When the (11-20) surface of CdZn4Se4Te (R3m) (4.1 Å film) is calculated with SOGGA, the electron affinity is 3.38 eV.

We ran rVV10 on an ultrathin sheet of F1 Ga1 S1 (P3m1) (number of layers: 2) (remark: doubtful) and found that its electron affinity is 4.03 eV.

When the (001) Ga2 Os1 surface (Fddd) (4.3 Å thick) is calculated with TASK, the calculated band gap is 0.00 eV.

When O_F (4-fold site) in F6 K1 Mn1 Rb2 (I4/m) (on 1 of 18 sublattice sites) is calculated with hybrid DFT (HSE06), the substitution energy is 2.99 eV.

When the (11-20) Be1 Cd3 S2 Te2 surface (R3m) (6.3 Å thick) is calculated with hybrid DFT (HSE06), the surface energy is 0.28 J/m².

We ran HSE12 on a neutral Ni vacancy (site 1 of 3) in CoNi3Cu2Al6 (Amm2) (24-atom cell) and found that its density of states within about 0.4 eV of the Fermi level is 0.237 states/eV per atom.

We ran SevenNet-l3i5 (machine-learned potential) on Co5 Fe6 Ni1 (P-3m1) and found that its volume is 11.5 Å³ per atom.

We ran DFT (LDA) on Ir1 O6 Sr3 (C2/m) and found that its magnetic moment is 0.18 μB per atom.

When Cl_Se in Au1 Ba2 Se1 (Cmcm) (on 1 of 8 sublattice sites) is calculated with DFT-PBEsol, the density of states within about 0.4 eV of the Fermi level is 0.602 states/eV per atom.

We ran DFT-PBEsol on Hg_Cu (site 1 of 2) in enargite-type Cu₃SbS₄ (on 1 of 12 sublattice sites) and found that its density of states within about 0.4 eV of the Fermi level is 0.363 states/eV per atom.

When Mn_Ir (site 3 of 3) in Ca2 Ir4 Ni1 P3 (P-4m2) (on 1 of 12 sublattice sites) is calculated with MACE-MPA-0 (machine-learned potential), the substitution energy is 0.47 eV.

When MgHgZnTe3 (Cm) is calculated with SevenNet-0 (machine-learned potential), the volume is 33.5 Å³ per atom.